DFT results

r2SCAN run on CrRh2 in P63/mmc, (10-10) surface, 4.6 Å film (remark: doubtful) finished: magnetic moment = 0.32 μB per atom
HSE06 run on Sr3CoPtO6 in R-3c, Al_Co center, 1 in 4 finished: net spin moment of the cell = 8 μB, largest spin moment on one atom = 2.686 μB
PBEsol run on Rh2PtSn in P4/mmm, neutral Vac_Sn center, 32-atom cell finished: density of states within about 0.4 eV of the Fermi level = 0.954 states/eV per atom
r2SCAN run on ScBiO4 in Cmmm, Hf_Sc center, 1 in 4 (remark: doubtful) finished: mean distance from the doped site to its 6 nearest neighbours = 2.089 Å, change in volume per atom = 1.903 %